Calculated properties

Compound; Symmetry; Case; Functional; Remark; Result
spodumene (LiAlSi2O6); -; Si vacancy; HSE06 hybrid DFT; further charges may be stable; "acceptor ionization energy (0/−1) 2.33 eV; (0/−1) defect level below the bottom of the conduction band 5.21 eV; (−1/−2) defect level above the top of the valence band 2.92 eV; (−1/−2) defect level below the bottom of the conduction band 4.62 eV; (−2/−4) defect level above the top of the valence band 3.11 eV; (−2/−4) defect level below the bottom of the conduction band 4.43 eV"
monoclinic ZrO2; P21/c; Hf on Zr's site next to Nb on Zr's site; HSE06 hybrid DFT; -; "(+1/0) defect level above the top of the valence band 3.80 eV; donor ionization energy (+1/0) 1.41 eV; acceptor ionization energy (0/−1) 4.43 eV; (0/−1) defect level below the bottom of the conduction band 0.78 eV"
ZrSiO4; I41/amd; interstitial H; HSE06 hybrid DFT; -; "(+1/−1) defect level above the top of the valence band 4.70 eV; (+1/−1) defect level below the bottom of the conduction band 1.75 eV"
HfZrO4; Pc; O interstitial paired with Si incorporated on the Hf sublattice, an ordered alloy; HSE06 hybrid DFT; -; "(+2/0) defect level above the top of the valence band 1.25 eV; (+2/0) defect level below the bottom of the conduction band 4.33 eV; (0/−2) defect level above the top of the valence band 2.29 eV; (0/−2) defect level below the bottom of the conduction band 3.29 eV"
PbIBr; Pnma; H at an interstitial site; DD-RSH-CAM; -; "(+1/−1) defect level above the top of the valence band 2.33 eV; (+1/−1) defect level below the bottom of the conduction band 1.30 eV"
Zn2TeSe; I-42d; Te on Zn's site; r²SCAN+rVV10 with HSE06 band edges; -; "(−1/−2) defect level above the top of the valence band 1.79 eV; (−1/−2) defect level below the bottom of the conduction band 0.49 eV"
Mg2GeSiN4; Pmn21; Sb incorporated on the Ge sublattice; HSE06 hybrid DFT; -; "(+1/0) defect level above the top of the valence band 2.98 eV; donor ionization energy (+1/0) 0.99 eV; acceptor ionization energy (0/−1) 3.22 eV; (0/−1) defect level below the bottom of the conduction band 0.75 eV"
MgHgSn2P4; I-4; vanadium incorporated on the Sn sublattice, site 2d at 0 0.5 0.75; HSE06 hybrid DFT; -; "acceptor ionization energy (0/−1) 0.50 eV; (0/−1) defect level below the bottom of the conduction band 0.84 eV"
CuMg2GaSe4; I-42m; N on Se's site; HSE06 hybrid DFT; further charges may be stable; "acceptor ionization energy (0/−1) 0.42 eV; (0/−1) defect level below the bottom of the conduction band 1.79 eV"
Sr2GaTaO6; I4/m; antisite Ta on the Ga sublattice; r²SCAN with HSE06 band edges; further charges may be stable; "(+2/+1) defect level above the top of the valence band 4.60 eV; (+2/+1) defect level below the bottom of the conduction band 1.06 eV; (+1/0) defect level above the top of the valence band 4.74 eV; donor ionization energy (+1/0) 0.92 eV; acceptor ionization energy (0/−1) 4.91 eV; (0/−1) defect level below the bottom of the conduction band 0.75 eV"
MgCuP; Pnma; interstitial P; HSE06 hybrid DFT; -; "acceptor ionization energy (0/−1) 0.01 eV; (0/−1) defect level below the bottom of the conduction band 0.48 eV"
SrSc2(SeO3)4; P-1; interstitial H; r²SCAN with HSE06 band edges; -; "(+1/−1) defect level above the top of the valence band 3.24 eV; (+1/−1) defect level below the bottom of the conduction band 2.39 eV"